r2SCAN+rVV10 gives the reaction N(surface) + O2(g) → 2 O(surface) + 1/2 N2(g) on initially bare cubic TaN(100), after replacing 5.2 N per nm² by 2 O each (0.77 nm² surface cell) (remark: not checked against measurements; a rebuilt layer, which a real surface needn't reach; the slab may be too thin; the starting surface has a lower form) a mean reaction energy between zero coverage and this coverage of -7.41 eV.
RPBE//r2SCAN+rVV10 predicts that the reaction S(g) → S(surface) on Rh(111) slab, initially bare, with S surface coverage of 8.0 atoms per square nanometre (0.75 nm² surface cell) (remark: r2SCAN+rVV10 missed its lab check; r2SCAN+rVV10's magnetism here may be an artefact) has a mean reaction energy between zero coverage and this coverage of -4.27 eV.
r2SCAN+rVV10 gives the reaction O(surface) + 2 HF(g) → 2 F(surface) + H2O(g) on hexagonal La2O3(0001), initially bare, with 1.7 O per nm² each replaced by 2 F (1.20 nm² surface cell) (remark: not checked against measurements) a mean reaction energy between zero coverage and this coverage of -2.67 eV and a coverage-averaged reaction energy, 0.8 nm⁻² → this coverage of -2.88 eV.
RPBE//r2SCAN+rVV10 predicts that the reaction NH3(g) → N(surface) + 3/2 H2(g) on Mo(211) slab, initially bare, with N surface coverage of 12.4 atoms per square nanometre (0.97 nm² surface cell) (remark: r2SCAN+rVV10 missed its lab check; a rebuilt layer, which a real surface needn't reach; r2SCAN+rVV10's magnetism here may be an artefact) has a mean reaction energy between zero coverage and this coverage of -0.21 eV.